With RPBE on rescaled PBEsol geometries, we obtain for the (1 1 -2 10) surface of Co (space group P63/mmc) (unreconstructed, vicinal to (0001)) (remark: not checked against measurements) a work function of 4.26 eV.
Calculations on wurtzite ZnO with 66.7% Mg on the cation sublattice (film orientation (0001), biaxial strain -2%, one Mg32Zn16O48 SQS, switching path: uniform, via layered hexagonal) with PBEsol yield a spontaneous polarization (half the charge switched along c) of 87.4 μC/cm².